Calculations on an C interstitial at the coincidence-lattice interface between Al3Sc(111) and N-terminated wurtzite AlN(000-1) (areal solute density 1/1.16 nm⁻², commensurate 4:13 surface cells, θ = 13.9°, ε(AlN) = 3.2%, 3.2%) with r2SCAN meta-GGA (remark: not checked against measurements; an idealized interface, with no sites tried inside the AlN; the conductor would break within itself first; the fracture surfaces are metastable) yield a free-surface segregation energy (interstitial, bulk Al3Sc reference, solute on the Al3Sc fracture face, negative = binding) of -0.90 eV.